Calculated properties

ZrCs2Se3 in Cmcm, No. 63 / r2SCAN meta-GGA / ρ_calc 4.32 g/cm^3 / E_hull (compound itself excluded from the hull) -72 meV per atom / cohesive energy of the solid 4.08 eV per atom
chromium aluminium carbide MAX phase / r2SCAN meta-GGA / ρ_calc 5.26 g/cm^3 / E_hull (compound itself excluded from the hull) -14 meV per atom / cohesive energy of the solid 4.67 eV per atom / total DOS at the Fermi energy 0.44 per eV per atom; vs experiment: density = 5.24 g/cm³ (211 MAX phase)